Compound	Space group	Method	Result
Nb3Cu2Tl2	#129	r2SCAN	density 10.01 g/cm³; energy above competing phases 135 meV/atom; cohesive energy 4.34 eV/atom; states at Fermi level 0.48 per eV per atom
Rb2CdO2	#189	r2SCAN	calculated band gap 0.00 eV